Calculated properties

silicon carbide in P6_3mc, No. 186, C-site P at the C-core Frank partial dislocation of vacancy character, 4H polytype, b = 1/4[0001], ξ along ⟨11-20⟩, faulted (0001) plane, lowest-energy core among those searched, 12.3 Å line length per defect / HSE06 on r²SCAN geometries (remark: the same calculation in r2SCAN missed its lab check in Si) / dislocation binding energy of the defect with charge +1, positive if attractive 2.32 eV